Computed values

Pd-Pt-Al compound PdPt3Al8 [Pm-3m] by SCAN+rVV10 -> mixing enthalpy with respect to Fm-3m PdAl2 and Fm-3m PtAl2 0.874 meV/atom